ωB97M(2)//PBE0-D3(BJ) run on gas-phase reaction Pt(acac)2 + HF → PtF(acac) + Hacac, acac: acetylacetonato (remark: not checked against measurements) finished: enthalpy of reaction at 298 K = 209.0 kJ/mol
CCSD(T)//PBE0-D3(BJ) run on gas-phase reaction SbI3 + H2O → SbI2(OH) + HI (remark: not checked against measurements) finished: enthalpy of reaction at 298 K = 67.4 kJ/mol
PBE0-D3(BJ)//ωB97X-D3(BJ) run on gas-phase oxidative addition Ir(EtCp) + SiH2Cl2 → IrH(SiHCl2)(EtCp) (remark: the same calculation in ωB97M-V missed its lab check on transition metals' reaction enthalpies; strong spin-orbit coupling is left out) finished: ΔH_rxn at 298 K = -363.8 kJ/mol
ωB97M(2)//PBE0-D3(BJ) run on gas-phase reaction RuOF → RuO + F (remark: not checked against measurements; a ground state's spin is unsure; spin-orbit coupling is treated only roughly) finished: enthalpy of reaction at 298 K = 490.5 kJ/mol
rev-vdW-DF2//PBE0-D3(BJ) run on gas-phase reaction CH3C(CH2)NCH2 → CH2CNCH2 + CH3 (remark: not checked against measurements) finished: enthalpy of reaction at 298 K = 344.5 kJ/mol
ωB97M(2)//PBE0-D3(BJ) run on gas-phase reaction SiH3CH2CHCH2 → CH2CHCH2 + SiH3 finished: enthalpy of reaction at 298 K = 307.0 kJ/mol
rev-vdW-DF2//PBE0-D3(BJ) run on the gas-phase reaction SiBr2 → SiBr + Br finished: enthalpy of reaction at 298 K = 363.3 kJ/mol
CCSD(T)//PBE0-D3(BJ) run on gas-phase reaction AlH2(MeCp) → AlH3 + cyclo[C(CH2)CHCHCHCH] (remark: the same calculation in ωB97M-V missed its lab check) finished: enthalpy of reaction at 298 K = 190.2 kJ/mol
PW6B95-D3(BJ)//ωB97X-D3(BJ) run on gas-phase abstraction from TaF₅ by atomic hydrogen to form TaF₄ and HF (remark: the same calculation in ωB97M-V missed its lab check on transition metals' reaction enthalpies; strong spin-orbit coupling is left out) finished: ΔH_rxn at 298 K = 12.6 kJ/mol
ωB97M-V//PBE0-D3(BJ) run on gas-phase reaction SnMe4 + H2O → SnMe3(OH) + CH4 (remark: not checked against measurements) finished: enthalpy of reaction at 298 K = -51.6 kJ/mol, Gibbs free energy change of the reaction at 298 K and 1 bar = -56 kJ/mol, Gibbs free energy change of the reaction at 500 K and 1 bar = -58 kJ/mol, Gibbs free energy change of the reaction at 700 K and 1 bar = -61 kJ/mol
ωB97M(2)//PBE0-D3(BJ) run on gas-phase reaction Ti(iPr)4 → TiH(iPr)3 + propene (remark: not checked against measurements) finished: enthalpy of reaction at 298 K = 118.7 kJ/mol
r2SCAN-D4//PBE0-D3(BJ) run on gas-phase reaction SiH2Br2 + H2O → SiH2Br(OH) + HBr finished: enthalpy of reaction at 298 K = -11.8 kJ/mol
PBE0-D3(BJ)//ωB97X-D3(BJ) run on gas-phase abstraction pathway from AlCl₃ + SiCl₃ to AlCl₂ + SiCl₄ finished: ΔH_rxn at 298 K = 24.2 kJ/mol
ωB97M(2)//PBE0-D3(BJ) run on the gas-phase reaction Al(acac)I2 → AlI2 + acac, acac: acetylacetonate (remark: not checked against measurements) finished: enthalpy of reaction at 298 K = 565.6 kJ/mol
r2SCAN-D4//PBE0-D3(BJ) run on gas-phase reaction Pb(OtBu)2 → Pb(OH)(OtBu) + Me2C=CH2 (remark: not checked against measurements) finished: enthalpy of reaction at 298 K = 60.5 kJ/mol
ωB97M-V//PBE0-D3(BJ) run on gas-phase reaction Ir(C5Me5)(cod) + H2 → IrH(cod) + C5Me5H, cod: 1,5-cyclooctadiene (remark: not checked against measurements) finished: enthalpy of reaction at 298 K = 259.8 kJ/mol, Gibbs free energy change of the reaction at 298 K and 1 bar = 235 kJ/mol, Gibbs free energy change of the reaction at 500 K and 1 bar = 217 kJ/mol, Gibbs free energy change of the reaction at 700 K and 1 bar = 201 kJ/mol
CCSD(T)//PBE0-D3(BJ) run on gas-phase reaction Al(iPr-amd)(C2H5)2 → AlH(iPr-amd)(C2H5) + C2H4, iPr-amd: N,N'-diisopropylacetamidinate (remark: the same calculation in ωB97M-V missed its lab check) finished: enthalpy of reaction at 298 K = 117.7 kJ/mol
ωB97M-V//PBE0-D3(BJ) run on gas-phase reaction HiPr-amd → CH3CH(CH3)NHC(CH3)NH + CH3CHCH2, HiPr-amd: N,N'-diisopropylacetamidine (remark: not checked against measurements) finished: enthalpy of reaction at 298 K = 72.6 kJ/mol
optB88-vdW//PBE0-D3(BJ) run on gas-phase reaction HiPr-amd → CH3CH(CH3)NHC(CH3)NCHCH3 + CH3, HiPr-amd: N,N'-diisopropylacetamidine (remark: not checked against measurements) finished: enthalpy of reaction at 298 K = 288.8 kJ/mol
PBE0-D3(BJ)//ωB97X-D3(BJ) run on gas-phase abstraction pathway from MoBr₄ + CH₃ to MoBr₃ + CH₃Br (remark: the same calculation in ωB97M-V missed its lab check on transition metals' reaction enthalpies) finished: ΔH_rxn at 298 K = -11.5 kJ/mol
r2SCAN-D4//PBE0-D3(BJ) run on gas-phase reaction CH3CH(CH3)NHCCH → CH3CHCH2 + CHCNH2 (remark: not checked against measurements) finished: enthalpy of reaction at 298 K = 82.5 kJ/mol
ωB97M(2)//PBE0-D3(BJ) run on gas-phase reaction Ir(acac)(cod) + NH3 → Ir(NH2)(cod) + Hacac, acac: acetylacetonato, cod: 1,5-cyclooctadiene (remark: not checked against measurements; a species has a lower, rearranged form) finished: enthalpy of reaction at 298 K = 192.1 kJ/mol
PBE0-D3(BJ) run on gas-phase reaction Sn(NEtMe)4 + HF → SnF(NEtMe)3 + HNEtMe (remark: not checked against measurements) finished: enthalpy of reaction at 298 K = -71.5 kJ/mol, ΔrS(298 K, 1 bar) = 47 J/(mol K)
RPBE//PBE0-D3(BJ) run on gas-phase reaction Al(N(CH3)2)2(EtCp) → Al(N(CH3)2)(EtCp) + N(CH3)2 (remark: not checked against measurements) finished: enthalpy of reaction at 298 K = 261.8 kJ/mol
r2SCAN-D4//PBE0-D3(BJ) run on gas-phase reaction Pt(CH3)3Cp → Pt(CH3)3 + Cp (remark: not checked against measurements) finished: enthalpy of reaction at 298 K = 281.8 kJ/mol
ωB97M-V//ωB97X-D3(BJ) run on gas-phase protolytic ligand exchange between IrF₆ and (CH₃)₃CNH₂ forming Ir((CH₃)₃CNH)F₅ and HF (remark: this method missed its lab check on transition metals' reaction enthalpies; spin-contaminated; strong spin-orbit coupling is left out) finished: ΔH_rxn at 298 K = -139.6 kJ/mol, ΔG_rxn (100 °C, 1 bar) = -135.7 kJ/mol, ΔG_rxn (200 °C, 1 bar) = -134.2 kJ/mol, ΔG_rxn (300 °C, 1 bar) = -132.8 kJ/mol, ΔG_rxn (400 °C, 1 bar) = -131.4 kJ/mol
CCSD(T)//PBE0-D3(BJ) run on gas-phase reaction Ta(OEt)5 → Ta(OH)(OEt)4 + C2H4 (remark: not checked against measurements) finished: enthalpy of reaction at 298 K = 61.4 kJ/mol
ωB97M-V//PBE0-D3(BJ) run on the gas-phase reaction Si(OiPr)4 + HF → SiF(OiPr)3 + iPrOH (remark: not checked against measurements) finished: enthalpy of reaction at 298 K = -29.7 kJ/mol, Gibbs free energy change of the reaction at 298 K and 1 bar = -48 kJ/mol, Gibbs free energy change of the reaction at 500 K and 1 bar = -62 kJ/mol, Gibbs free energy change of the reaction at 700 K and 1 bar = -76 kJ/mol
PBE0-D3(BJ)//ωB97X-D3(BJ) run on gas-phase reaction Ir(Me-amd)(CO)₂ + SiH₄ → IrH(Me-amd)(SiH₃)(CO)₂, Me-amd: N,N'-dimethylacetamidinate (remark: the same calculation in ωB97M-V missed its lab check on transition metals' reaction enthalpies) finished: ΔH_rxn at 298 K = -57.7 kJ/mol
r2SCAN-D4//ωB97X-D3(BJ) run on the gas-phase ligand exchange Si(CH3)4 + Si2H6 → SiH(CH3)3 + CH3SiH2SiH3 (remark: not checked against measurements) finished: ΔH_rxn at 298 K = 7.1 kJ/mol
r2SCAN-D4//ωB97X-D3(BJ) run on gas-phase reaction MoOCl4 + Si(NH2)(OSiH3)3 → MoO(NH2)Cl3 + SiCl(OSiH3)3, second reactant: a molecular model of an amino group on oxide; surface modeled: silicon oxynitride (remark: not checked against measurements) finished: ΔH_rxn at 298 K = -5.0 kJ/mol
r2SCAN-D4//PBE0-D3(BJ) run on gas-phase reaction MoOBr3 + H2 → Mo(O)HBr2 + HBr (remark: not checked against measurements) finished: enthalpy of reaction at 298 K = 103.2 kJ/mol